First-principles data

ordered Mg3SbP0.5As0.5 in C2/m was studied in GGA-PBEsol, where its density of states within about 0.4 eV of the Fermi level equals 0.165 states/eV per atom.
A two-dimensional crystal of MnTiSe3 in R3m (1L) was studied in DFT-LDA (remark: not the ground state; doubtful: it includes the strain energy of another functional's geometry), where its energy of formation equals -0.69 eV per atom.
Within PW91, the (100) facet of ordered Sn0.5Si0.5O2 in P-421m (8.9-Å-thick slab) is found to have an ionization potential of 7.68 eV.
The (010) facet of Nb3CN2 in Amm2 (13.7-Å-thick slab) was studied in GGA-PBEsol, where its work function equals 4.18 eV.
The (10-10) surface of AuCdSn2 in P-3m1 (11.7 Å film) was studied in GGA-PBEsol, where its mean distance to the nearest neighbour equals 2.786 Å, its distance between the film's outermost nuclei equals 9.950 Å and its shortest distance between two atoms equals 2.762 Å.
The (101) surface of ThCr2Si2-type BaRu2As2 in I4/mmm (3.9 Å film) was studied in PET-MAD-S 1.6 (machine-learned potential), where its surface energy equals 1.37 J/m².
Y3Sc4N7 in R3m was studied in AM05, where its calculated gap between filled and empty levels equals 0.000 eV.
ordered CuIn0.5Al0.5O2 in Pnnm was studied in revPBE, where its mean electron mass equals 0.53 electron masses.
Within GGA-PBEsol, Zn2HfSnO6 in R3 is found to have an energy of formation of -2.16 eV per atom.
Within CHGNet 0.3.0 (machine-learned potential), the (001) facet of α-NaVO3 (5.6-Å-thick slab) is found to have a surface energy of 0.29 J/m².
Within LAK, a two-dimensional crystal of SnPtS2Se2 is found to have an electron affinity of 4.66 eV.
A Mn-on-Fe substitution (site 1 of 2) in Fe2CoNiB4 in Pm (on 1 of 8 sublattice sites) was studied in MACE-MPA-0 (machine-learned potential), where its substitution energy equals -0.21 eV.
Within DFT-LDA, Pb2HfZrS6 in Pmc21 is found to have an energy of formation of -1.27 eV per atom.
Within PBE0@PBE, a two-dimensional crystal of MgPbO2 in P4mm (1L) (remark: doubtful) is found to have an electron affinity of 1.55 eV.
Within MACE-MPA-0+D3(BJ) (machine-learned potential), a Lu-on-Ca substitution in CsCaH3 in R-3m (ε_biaxial = -1%, strain plane (111) in the ordered-cell basis, doping level 1/7) is found to have a substitution energy of 0.20 eV.
Within GGA-PBEsol, WC-type TaC is found to have a density of states within about 0.2 eV of the Fermi level of 0.805 states/eV per atom and a mean Fermi velocity of 3.762 10⁵ m/s.
Within GGA-PBEsol, a (100) film of InSb (about 12 Å thick) is found to have a density of states within about 0.2 eV of the Fermi level of 0.403 states/eV per atom.
Within DFT-LDA, ordered PtS0.5Se1.5 in P2/m is found to have an energy of formation of -0.37 eV per atom.
Within r2SCAN+rVV10, the (110) facet of TiTaRu2 in P4/mmm (6.5-Å-thick slab) is found to have a work function of 4.71 eV.
Within r²SCAN, a Ge-on-Al substitution (site 5 of 5) in ordered W0.5Mo0.5Al5 in P312 (on 1 of 40 sublattice sites) (remark: doubtful: it includes the strain energy of another functional's geometry) is found to have a substitution energy of 0.77 eV.
A neutral Br-on-Cl antisite in Li6O2ClBr in P4/mmm (40-atom cell) was studied in r²SCAN, where its calculated widest gap near the Fermi level equals 5.260 eV and its calculated gap between filled and empty levels equals 5.260 eV.
Cd substituting for Al (next to 11 Al and 4 Cu) in AuCuAl4 in Cmme (12.5% Cd) was studied in DFT-LDA, where its density of states within about 0.4 eV of the Fermi level equals 0.384 states/eV per atom.
Within GGA-PBEsol, an In-on-Si substitution (site 2 of 2) in ordered Sn0.25Si0.25Ge0.5 in R3m (on 1 of 8 sublattice sites) is found to have a substitution energy of 0.21 eV.
Within r2SCAN+rVV10, the (11-20) facet of MoSiC2 in P3m1 (6.2-Å-thick slab) is found to have a density of states within about 0.2 eV of the Fermi level of 0.284 states/eV per atom.
A neutral Te vacancy (next to 3 Bi, 1 In and 2 Sb) in a sheet of Bi2InSbTe6 (20-atom cell, from the pure elements) was studied in PBE+D3 (remark: doubtful: it includes the strain energy of another functional's geometry), where its defect formation energy equals 1.72 eV.
Within GGA-PBE, a neutral Cu-on-Ni antisite defect (next to 2 Au, 1 Cu, 3 Fe and 6 Ni) in Fe2Ni2AuCu in Pm (36-atom supercell) is found to have a density of states within about 0.4 eV of the Fermi level of 0.875 states/eV per atom, a spin polarisation near the Fermi level of -58.30 %, a net spin moment of the cell of 38.7 μB and a largest spin moment on one atom of 2.684 μB.
The neutral Ge vacancy (site 1 of 2) in GeSi2N4 in Pm (28-atom host supercell, chemical potentials taken from the elemental phases) was studied in MACE-MPA-0 (machine-learned potential), where its defect formation energy equals 9.22 eV.
Within PW91, Hf3VO8 in C2/m is found to have a largest spin moment on one atom of 0.967 μB.
Within GGA-PBE, a Bi-on-Si substitution (6-fold site) in spinel Si3N4 (on 1 of 12 sublattice sites) is found to have a substitution energy of 9.55 eV.
Within DFT-LDA, N substituting for O (site 5 of 7) in Cd2Zn5O7 in R3m (4.76% N) (remark: doubtful: the moment doesn't fit the electron count, so bands are partly filled on this k-mesh) is found to have a net spin moment of the cell of 0.748 μB and a largest spin moment on one atom of 0.264 μB.
Within PBE+D3(BJ), a two-dimensional crystal of 1T-SnS2 (5-layer stack) is found to have an ionization potential of 6.58 eV. Measurements on SnS2 (P-3m1) find an ionisation energy of 6.44 eV (single crystal, 300 K, slight surface contamination, possible band bending, XPS).
Within DFT-LDA, Sr4ZrTiMn2O12 in I4/mmm (remark: not the ground state) is found to have a net moment of 0.30 μB per atom.